* Ti3V3GeSi2 in P-62m: MACE-MPA-0 (machine-learned potential) heat of formation -0.6 eV atom⁻¹
* InGa2Sb2Bi in P3m1: PET-OMAD-S (machine-learned potential) heat of formation 0.0 eV atom⁻¹